formula; space group; system; method; remark; total spin moment ms of the cell [μB]; highest spin magnetic moment among all atomic sites [μB]
ScF3; Pm-3m; neutral H interstitial, 32-atom cell; vdW-DF-cx; -; 1; 0.915
nickel orthotellurate; R3, #146; neutral oxygen interstitial (O_i), simulation box of 40 atoms; PBEsol; -; 8.002; 1.456
In4TeSeS2; P3m1, #156; neutral indium on the sulfur site (In_S) (site 1 of 2), simulation box of 32 atoms; r2SCAN+rVV10; doubtful: the moment doesn't fit the electron count, so bands are partly filled on this k-mesh; 0.556; 0.067
ordered PbS0.5Te0.5; R-3m, #166; bismuth incorporated on the tellurium sublattice (Bi_Te), substitution level 1/7; HSE06; doubtful; 1; 0.100